Calculations on CH2NH adsorbed on the Al/Cu-terminated (001) surface of η2-CuAl, indexed with b < c < a with r²SCAN+rVV10//rev-vdW-DF2 (remark: the same calculation in rev-vdW-DF2 missed its lab check on binding energies) yield a harmonic Gibbs free energy of adsorption at 10 Pa and 200 °C of -0.85 eV, a harmonic Gibbs free energy of adsorption at 10 Pa and 300 °C of -0.58 eV and a harmonic Gibbs free energy of adsorption at 10 Pa and 400 °C of -0.31 eV.